{"formula": "Zn4SSe2Te", "sg": "Pmm2", "case": "at 2 GPa", "xc": "DFT-HSE06", "theoretical band gap [eV]": 1.9}
{"formula": "Hg2Cd3SSe4", "sg": "R3m", "xc": "SCAN0", "theoretical band gap [eV]": 1.2}
{"formula": "krypton", "sg": "Fm-3m", "xc": "GW (G₀W₀@HSE06)", "theoretical band gap [eV]": 11.8, "experimental value": "Kr (solid, Fm-3m): band gap 11.6 eV (single crystal)"}
{"formula": "Al5Cu3Pt2", "sg": "P4/mmm", "case": "+3.6% [110] uniaxial strain", "xc": "DFT-PBEsol", "theoretical band gap [eV]": 0.0}
{"formula": "WS2F2", "sg": "Cmcm", "xc": "SCAN", "theoretical band gap [eV]": 1.4}
{"formula": "BaSrZnBi2", "sg": "Cmc21", "xc": "DFT-HSE06", "theoretical band gap [eV]": 0.4}
{"formula": "Ca2CO4", "sg": "Pnma", "xc": "DFT-HSE06", "theoretical band gap [eV]": 5.5}
{"formula": "AlCuRu2", "sg": "P4/mmm", "xc": "DFT (LDA)", "theoretical band gap [eV]": 0.0}
{"formula": "Mg2SnSiN4", "sg": "Aem2", "xc": "AK13", "theoretical band gap [eV]": 2.3}
{"formula": "SiGeC2", "sg": "P3m1", "case": "at 8 GPa", "xc": "DFT-HSE06", "theoretical band gap [eV]": 2.6}
{"formula": "α-O", "sg": "C2/m", "case": "started as C2/m", "xc": "DD-r²SCANH", "theoretical band gap [eV]": 10.3}
{"formula": "HfAgCuRb2Te4", "sg": "C222", "case": "at 4 GPa", "xc": "DFT-HSE06", "theoretical band gap [eV]": 1.8}
{"formula": "C6H9BrN2Se2", "sg": "C2/c", "case": "in the unit cell of C6H9BrN2S2", "xc": "HSE06+D3", "theoretical band gap [eV]": 3.3}
{"formula": "SeTe", "sg": "C2/m", "xc": "MN12-SX", "theoretical band gap [eV]": 0.0, "experimental value": "Se0.5Te0.5 (alloy, P3121): optical gap 0.75 eV (approximate, nominal composition, optical absorption)"}
{"formula": "AlIr6Zn5", "sg": "Immm", "case": "+2% [100] uniaxial strain", "xc": "DFT-HSE06", "theoretical band gap [eV]": 0.0}
{"formula": "W3ReO12", "sg": "Im-3m", "case": "in the unit cell of U3ReO12", "xc": "DFT-HSE06", "theoretical band gap [eV]": 0.0}